Compound  Space group  Case  Method  Remark  Result
PdPt14Cu  Amm2, #38  -  r²SCAN  -  EFG asymmetry parameter η at the Pd site 0.25
Lu2Si2O7  C2/m  holes  HSE06 + spin-orbit coupling  -  maximum power factor divided by relaxation time at 300 K 13 ×10¹⁰ W/(m K² s); maximum power factor divided by relaxation time at 600 K 24 ×10¹⁰ W/(m K² s); maximum power factor divided by relaxation time at 900 K 28 ×10¹⁰ W/(m K² s)
Mg2Pd2Au  Cmc2_1, #36  197Au Mössbauer parameters  r²SCAN  -  electric quadrupole splitting at the gold nucleus 0.90 mm/s; electric field gradient (EFG) V_zz at gold nuclei 8.41 ×10²¹ V/m²; EFG asymmetry parameter η at the Au site 0.19
LaNiPtZn  R3m, #160  -  r²SCAN  -  electric field gradient (EFG) V_zz at platinum nuclei 29.3 ×10²¹ V/m²; EFG asymmetry parameter η at the Pt site 0.00
Rb4AgZn3F12  Im-3m, #229  -  HSE06  -  largest absolute integrated magnetization in any Ag atomic sphere 0.65 μB
Bi8AuAsCl9  P21/c  197Au Mössbauer spectrum  r2SCAN+rVV10  -  electric quadrupole splitting at the gold nucleus -2.65 mm/s; electric field gradient (EFG) V_zz at gold nuclei -25.0 ×10²¹ V/m²; EFG asymmetry parameter η at the Au site 0.03
Ir (110)/single-layer MoTe2  -  -  r2SCAN+rVV10  -  vacuum level shift on adding the 2D layer -0.704 eV
MnPd4Al5  P4/mmm  -  r2SCAN + spin-orbit coupling  -  magnetocrystalline anisotropy energy per unit volume -0.053 MJ/m³; magnetocrystalline anisotropy energy -0.047 meV per magnetic atom
NaPb2IO6  P21/c  -  r²SCAN  -  I a-axis RMS displacement at 298 K 0.076 Å; rms displacement u_rms of I along [010] at T = 298 K 0.072 Å; root mean square atomic displacement (I, ∥ c, 298 K) 0.073 Å; O a-axis RMS displacement at 298 K 0.121 Å; rms displacement u_rms of O along [010] at T = 298 K 0.119 Å; root mean square atomic displacement (O, ∥ c, 298 K) 0.121 Å
RbNpS3  Pm-3m  -  r2SCAN+rVV10  -  occupied S 3p band centre relative to E_F -2.27 eV
LiTa6O15  Pmc2_1, #26  -  r²SCAN  -  net spin moment 0.00 μ_B/atom
orthorhombic calcium metagermanate perovskite  -  Ge self-interstitial, in the growth limit that most favours this defect  r2SCAN with HSE06 band edges  further charges may be stable  formation energy (E_F = E_g/2) 3.62 eV